Formula	Case	Theory	Remark	Result
gaseous RuCl(CO)3	name: tricarbonylchlororuthenium	binary-encounter-Bethe (BEB) theory on G0W0 levels//ωB97X-D3(BJ)	not checked against measurements	total electron-impact ionization cross section Q_ion(10 eV) 0.154 Å²; total electron-impact ionization cross section Q_ion(12 eV) 1.13 Å²; total electron-impact ionization cross section Q_ion(15 eV) 3.04 Å²; total electron-impact ionization cross section Q_ion(20 eV) 6.40 Å²; total electron-impact ionization cross section Q_ion(30 eV) 12.0 Å²; total electron-impact ionization cross section Q_ion(50 eV) 16.7 Å²
AbC AcB-stacked antiparallel bilayer ZnCl2 of CdI2 type	registry given bottom first, anions in caps	r²SCAN+rVV10	-	vertical separation between the closest atomic planes of neighboring layers 3.094 Å; rigid-layer breathing mode frequency 36.9 cm-1
β-Si3N4(0001) slab terminated by 6.0 NH2 and 6.0 NH per square nanometer of surface	Ti atom (in Cl3H5HfN3Ti; bonded to 2 N and 3 Cl, and to N of the surface) of the adsorbed product of the step Hf-N-H* + TiCl4 → Hf-N-TiCl3* + HCl (earlier: HfCl4 binds at N-H and loses Cl as HCl, then NH3 replaces the grafted group's Cl with NH2, releasing HCl (three times)), surface concentration Γ = 0.67 nm⁻²	HSE06 ΔSCF on r²SCAN+rVV10 geometries	its lab check passed, but had no case like this; its calibration, in a metal, may not carry over; the product may have lower forms; less sure, as electrons probably drifted into a level that the hole pulls down; less sure for a transition metal in a compound	Ti 2p3/2 BE (vs. E_vac of the adsorbate-free surface, one-point calibration to experiment) 460.63 eV
the second transition state in the aqueous cleavage of the Si-N bond of Si(NHSiH3)F2-NHSiH3 (a cluster model of silicon nitride) by H2F3⁻	3 further explicit waters, etchant at 1 mol/L, associative path; at this point: 2 H transfers	B3LYP-D4/C-PCM	-	Si(central)–N(leaving) bond length 1.714 Å; magnitude of the imaginary wavenumber 936 cm-1